Cs4K2CuSi2O8 [P42/mnm] (T = 300 K) was studied in DFT (r2SCAN), where its median free path (heat carriers) equals 12 nm, its median speed (heat carriers) equals 1.7 km/s and its median lifetime (heat carriers) equals 5.5 ps.